formula & space group & system & theory & remark & activation energy of diffusion with equilibrium vacancies, Ni-rich [eV] & activation energy of diffusion with equilibrium vacancies, Al-rich [eV] \\
\hline
NiAl & #221 & Pd diffusing by the vacancy mechanism, Al-site species + V_Al pair, chemical-potential range cut off by elemental precipitation or spontaneous vacancies, stability against other compounds not imposed & optB86b-vdW on r²SCAN geometries & the same calculation in r2SCAN missed its lab check; an upper bound; diffusion in real samples may be far faster & 2.66 & 3.73 \\